DFT results

We ran HSEsol on Ni substituting for Pd in Ca5Pd2Ge in Fmmm (1 in 8) and found that its density of states within about 0.4 eV of the Fermi level is 0.434 states/eV per atom.
We ran OFR2 on Ge substituting for Sn (10-fold site) in Au7In6Sn2 in R3 (1 in 4) (remark: doubtful: it includes the strain energy of another functional's geometry) and found that its substitution energy is 0.20 eV.